crystal & space group & theory & formation energy per atom [eV/atom] \\
\hline
Hf$_{4}$CoPd$_{5}$Sn$_{4}$ & P$\bar{4}$2m & r2SCAN & -0.6 \\